First-principles data

When niobium(II) oxide (NbO) [Pm-3m] is calculated with DFT-PBEsol, the density of states within about 0.4 eV of the Fermi level is 0.393 states/eV per atom.